Computed values

Formula & System & Theory & Remark & Log10 of the rate constant of the reaction from the adsorbed state in s⁻¹ (250 °C) \\
\hline
bare Ru(10-10) & reaction Ru(EtCp)2 → Ru(EtCp)* + EtCp* (Ru(EtCp)2 = bis(ethylcyclopentadienyl)ruthenium) at a full inhibitor layer of aniline (bound by aniline → C6H6N* + ½ H2; 3.3 per nm²), 0.92 nm² cell, gas at 10 Pa & transition-state theory on optB88-vdW//r²SCAN+rVV10 & not checked against measurements; crowded by its periodic images; from a constrained structure, not a true saddle; its electronic state is in doubt; r2SCAN+rVV10's magnetism here may be an artefact; the inhibitors move aside, over an unknown barrier; with estimated vibrations & -39.9 \\
amorphous SiO2 with 4.1 OH/nm² & reaction O-[C3H9Si]* + Ru(EtCp)(NC4H4) → O-Ru(NC4H4)* + [C3H9Si]EtCp (Ru(EtCp)(NC4H4) = (ethylcyclopentadienyl)(pyrrolyl)ruthenium) at a full inhibitor layer of (dimethylamino)trimethylsilane (bound by SiMe3(NMe2) + H* → SiC3H9* + C2H7N; 2.8 per nm²), less one molecule per cell,, 1.45 nm² cell, gas at 10 Pa & transition-state theory on rev-vdW-DF2//r²SCAN+rVV10 & not checked against measurements; a higher saddle may lie on the way; from a constrained structure, not a true saddle; one patch of a glass that a learned potential made; the slab has a lower form; with estimated vibrations & -25.6 \\
clean W(110) & reaction [C4H9S]* + Ru(tmm)(CO)3 → [C4H9S]Ru(tmm)(CO)2* + CO (Ru(tmm)(CO)3 = tricarbonyl(trimethylenemethane)ruthenium) at a full inhibitor layer of butanethiol (bound by BuSH → C4H9S* + ½ H2; 6.1 per nm²), less one molecule per cell,, 1.48 nm² cell, gas at 10 Pa & transition-state theory on rev-vdW-DF2//r²SCAN+rVV10 & not checked against measurements; from a constrained structure, not a true saddle; the reference layer relaxed to a lower form; the top may be a constrained point on the way into the layer; with estimated vibrations & -12.2 \\
amorphous HfO2 with 6.7 OH/nm² & reaction [C6H6N]* + ZrCl4 → Cl* + [C6H6N]ZrCl3 at a full inhibitor layer of aniline (bound by aniline + OH* → C6H6N* + H2O; 4.2 per nm²), 1.19 nm² cell, gas at 10 Pa & transition-state theory on HSE06-D3(BJ)//r²SCAN+rVV10 & not checked against measurements; one patch of a glass that a learned potential made; with estimated vibrations & 0.2 \\
clean (100) surface of TiN & reaction RuCpEt(CO)2 → Ru(C5H5)Et(CO)* + CO* (RuCpEt(CO)2 = dicarbonyl(cyclopentadienyl)(ethyl)ruthenium) at a full inhibitor layer of acetylacetone (enol) (bound by Hacac → C5H7O2* + ½ H2; 3.4 per nm²), less one molecule per cell,, 1.78 nm² cell, gas at 10 Pa & transition-state theory on optB88-vdW//r²SCAN+rVV10 & not checked against measurements; an unconfirmed saddle; its electronic state is in doubt; with estimated vibrations & -6.4 \\